GGA-PBEsol run on Y3Pt2Au3 (P31m), Y-site Lu, 1 in every 9 substituted finished: substitutional energy = 0.04 eV
MS0 run on Hf3Te2 (I4/mmm), Co substituting for Hf (10-fold site), 1 in 15 (remark: doubtful: it includes the strain energy of another functional's geometry) finished: substitutional energy = 0.38 eV
HSE run on Cu2HgGeSe2Te2 (C2), Hg-site Tl, 1 in every 4 substituted finished: substitutional energy = 0.57 eV
GGA-PBEsol run on In7P4As2Sb (Imm2), In-site Sn (site 6 of 7), 1 in every 14 substituted finished: substitutional energy = 0.91 eV
GGA-PBEsol run on IrRh5Al6 (C2/m), Al-site Ga (next to 2 Ir and 6 Rh), 1 in every 18 substituted finished: substitutional energy = 0.84 eV
r²SCAN run on Sc3RuAl3Sn2 (P-62m), Sc-site Hf, 1 in every 9 substituted finished: substitutional energy = 0.62 eV
GGA-PBEsol run on WB (C2/c), W-site Ir, 1 in every 14 substituted finished: substitutional energy = 1.45 eV
r2SCAN+rVV10 run on Mn3N2 (P4/mmm), Mn-site Ge (5-fold site), 1 in every 24 substituted finished: substitutional energy = 3.21 eV
DFT-LDA run on CaZnGe (P6_3/mmc), Zn-site Al, 1 in every 8 substituted finished: substitutional energy = 0.28 eV
rMS-RPBEl run on Ru2AlSi (P4/mmm), Ru-site Fe, 1 in every 16 substituted (remark: doubtful: it includes the strain energy of another functional's geometry) finished: substitutional energy = 0.80 eV
SevenNet-l3i5 (machine-learned potential) run on LaZr2CrN4 (P2_1/m), N-site P (next to 1 Cr), 1 in every 16 substituted finished: substitutional energy = 1.59 eV
r²SCAN run on Hf4NbC2N3 (Cm), C-site H (site 1 of 2), 1 in every 6 substituted finished: substitutional energy = 1.87 eV
HSE run on La2Cr2C3 (C2/m), Cr-site Fe, 1 in every 8 substituted (remark: doubtful: it includes the strain energy of another functional's geometry) finished: substitutional energy = 0.69 eV
r²SCAN run on Nb2C (P-3m1), Na substituting for Nb, 1 in 18 finished: substitutional energy = 3.90 eV
SOGGA run on zeta′-Au5Sn, Au-site In (next to 10 Au and 2 Sn), 1 in every 20 substituted (remark: doubtful: it includes the strain energy of another functional's geometry) finished: substitutional energy = -0.40 eV
r2SCAN+rVV10+SOC run on TiNi2Te3 (P21/m), Zr substituting for Ti, 1 in 4 (remark: doubtful: it includes the strain energy of another functional's geometry) finished: substitutional energy = -0.37 eV
r²SCAN run on Cr2GaC MAX phase (P63/mmc), Zr substituting for Ga, 1 in 8 finished: substitutional energy = -0.25 eV
GGA-PBEsol run on Ga3AlSb4 (C222_1), Al-site In, 1 in every 4 substituted finished: substitutional energy = 0.16 eV
GGA-PBEsol run on CaB2GeO6 (R-3), Cr substituting for Ge, 1 in 4 finished: substitutional energy = 0.15 eV
GGA-PBEsol run on Sc4RuIr3 (I4/mmm), Sc-site Nb, 1 in every 16 substituted (remark: doubtful) finished: substitutional energy = 0.80 eV
GGA-PBEsol run on InNiBi (F-43m), Ni-site Pt, 1 in every 8 substituted finished: substitutional energy = -0.68 eV
r2SCAN+D3(BJ)-ATM run on HfCuZn (P31m), Zn-site Mg, 1 in every 9 substituted finished: substitutional energy = 0.77 eV
r²SCAN run on MnNi5P (P4/mmm), Ni-site Pt (11-fold site), 1 in every 20 substituted finished: substitutional energy = -0.15 eV
SG4 run on V2CoPd (P4/mmm), Pd-site Ag, 1 in every 8 substituted (remark: doubtful: it includes the strain energy of another functional's geometry) finished: substitutional energy = 1.23 eV
r2SCAN+rVV10 run on CuO (P4_2/mmc), Cu-site Cr, 1 in every 16 substituted (remark: doubtful: it includes the strain energy of another functional's geometry) finished: substitutional energy = -3.89 eV
r²SCAN run on BaMnAl3 (Pm-3m), Ba-site Ca, 1 in every 8 substituted finished: substitutional energy = -0.02 eV
HSE run on Ti3Se4 (P6_3/m), Ti-site Ir, 1 in every 12 substituted (remark: doubtful: it includes the strain energy of another functional's geometry) finished: substitutional energy = 3.27 eV
r²SCAN run on BaSi7P10 (P1), P-site Te (site 3 of 10), 1 in every 20 substituted (remark: doubtful) finished: substitutional energy = 1.52 eV
r²SCAN run on TaNb2MoC2 (P3m1), Ta-site Mn, 1 in every 4 substituted finished: substitutional energy = 1.41 eV
r²SCAN run on low-cristobalite AlPO4, Al-site Si, 1 in every 4 substituted finished: substitutional energy = 5.25 eV
PET-MAD-S 1.6 (machine-learned potential) run on MgCd2Hg4Te7 (Cm), Te-site Se (next to 3 Cd and 1 Hg), 1 in every 21 substituted finished: substitutional energy = -0.23 eV
HSE run on Hf5TaC4N2 (P-3m1), Na substituting for Hf (site 3 of 3), 1 in 15 finished: substitutional energy = 3.78 eV